Computed values

pentlandite-type FeCo$_{8}$S$_{8}$, neutral vacant Co site ($\mathrm{Va_{Co}}$), 34-atom cell, from the pure elements | MACE-MPA-0 (machine-learned potential) | formation energy: 1.03 eV
CoTi2Si2 (space group P4/mbm), neutral Ti vacancy, 30-atom cell, from the pure elements | HSE06 hybrid DFT (remark: doubtful: it includes the strain energy of another functional's geometry) | formation energy: 3.29 eV
InGa5PSb5 (space group P3m1), neutral In-on-Ga antisite (site 3 of 5), 36-atom cell, from the pure elements | r2SCAN+rVV10 (remark: doubtful: it includes the strain energy of another functional's geometry) | formation energy: 0.21 eV
Cd$_{7}$HgSe$_{7}$Te (space group Cm, no. 8), neutral vacant Cd site ($\mathrm{Va_{Cd}}$) (site 1 of 7), 32-atom cell, from the pure elements | PET-OMat-S (machine-learned potential) | formation energy: 2.67 eV
Pt$_{3}$Pd$_{3}$Ge$_{2}$Si (space group P3, no. 143), neutral vacant Ge site ($\mathrm{Va_{Ge}}$) (3-fold site), 27-atom cell, from the pure elements | r2SCAN meta-GGA (remark: doubtful: it includes the strain energy of another functional's geometry) | formation energy: 2.39 eV
InNiSn (space group F-43m, no. 216), neutral antisite In on the Ni sublattice ($\mathrm{In_{Ni}}$), 24-atom cell, from the pure elements | PET-OMat-S (machine-learned potential) | formation energy: 1.82 eV
Sr$_{2}$AgGeSi$_{2}$ (space group Fmmm, no. 69), neutral O interstitial ($\mathrm{O_{i}}$), 24-atom cell, from the pure elements | DFT (PBEsol) | formation energy: -3.34 eV
Pb6SSe2Te3 (space group P3m1), neutral Se-on-Te antisite (site 1 of 3), 36-atom cell, from the pure elements | r2SCAN+rVV10+SOC (remark: doubtful: it includes the strain energy of another functional's geometry) | formation energy: -0.27 eV